[HSE06 fit to orders] Cr₂Se₂IBr [P3m1, trigonal], transition: either: T_ord^MFA (HSE06 total-energy mapping) = 618 K, HSE06 Weiss constant from a fit to ordered spin states = 570 K, magnon bandwidth W from a fit to HSE06 energies of magnetic configurations = 161 meV